Computed values

Q: What does HSE06-D3(BJ)//r²SCAN+rVV10 with a ωB97M-V cluster correction give for the etch step (*CH2)Si(CH3)3 + HF(g) + NH3(g) → *CH3 + NH3(g) + SiF(CH3)3(g) (HF breaking the last Si-C back bond, with NH3 as the proton's relay) on α-cristobalite SiO$_{2}$(101) slab terminated by 4.9 single Si–OH groups per nm² of surface (in-plane cell area of 1.63 nm²) (remark: r2SCAN+rVV10 missed its lab check on barriers; a barrierless path may exist; the saddle covers only part of the step)?
A: The activation barrier (from the adsorbed state) is 2.02 eV, the transition-state energy (relative to the separated reactants) is 0.57 eV and the reverse barrier (from the adsorbed products) is 2.74 eV.

Q: What does r²SCAN+rVV10 give for the etch step (*N)SiF3 + HF(g) → *NH + SiF4(g) (HF breaking the last Si-N back bond, with a neighbouring group of the surface as the proton's relay; once the site has reacted with 2 HF; the site also has a dative bond to *NH2) on (10$\bar{1}$0) surface of β-Si$_{3}$N$_{4}$ terminated by NH$_{2}$ (4.5 nm⁻²) and NH (4.5 nm⁻²) (in-plane cell area of 1.32 nm²) (remark: this method missed its lab check on barriers)?
A: The activation barrier (from the adsorbed state) is 1.47 eV, the transition-state energy (relative to the separated reactants) is 0.63 eV, the reverse barrier (from the adsorbed products) is 1.46 eV and the overall barrier (largest rise from any state to a later one, desorption included) is 1.47 eV.

Task: estimate the rev-vdW-DF2//r²SCAN+rVV10 result for the reaction Ge2H6(g) + Cl* → GeH3* + GeH3Cl(g) (exchange with a surface group; the two bonds swap partners) at a surface Ge atom on (110) face of germanium capped with chlorine atoms (surface supercell of 1.36 nm²) (remark: not checked against measurements; a higher saddle may lie on the way; includes the strain of a crowded layer; other bonds change too; the products lie above the transition state; the saddle covers only a later part of the step).
Answer: activation barrier (from the adsorbed state) -0.08 eV, transition-state energy (relative to the separated reactants) -0.43 eV and overall barrier (largest rise from any state to a later one, desorption included) 0.22 eV

Task: estimate the RPBE//r²SCAN+rVV10 result for the reaction SiCl4(g) → SiCl3* + Cl* (dissociative adsorption; SiCl3 goes to the Si rest atom and Cl to the Si adatom) at an adatom and the nearest rest atom (bare Si and bare Si) on clean Si(111)-(2×2) adatom reconstruction (simulation cell of area 1.54 nm²) (remark: r2SCAN+rVV10 missed its lab check on barriers; the saddle may be that of another motion).
Answer: activation barrier (from the adsorbed state) 0.58 eV, transition-state energy (relative to the separated reactants) 0.82 eV, reverse barrier 2.20 eV and overall barrier (largest rise from any state to a later one) 0.82 eV

Q: What does RPBE//r²SCAN+rVV10 give for the reaction O-H* + O-Zr(C5H5)(NMe2)2* → (O)2Zr(C5H5)(NMe2)* + HNMe2 (later ligand exchange; following O-H* + ZrCp(NMe2)3 → O-Zr(C5H5)(NMe2)2* + HNMe2; the grafted Zr is bonded to two O of the surface) on hydroxylated monoclinic HfO2(-111), with 2.3 terminal OH and 2.3 bridging OH per nm² (1.31 nm² cell) (remark: r2SCAN+rVV10 missed its lab check on barriers; a higher saddle may lie on the way)?
A: The activation barrier is 0.99 eV, the reverse barrier (from the adsorbed products) is 0.58 eV and the overall barrier (largest rise from any state to a later one, desorption included) is 0.99 eV.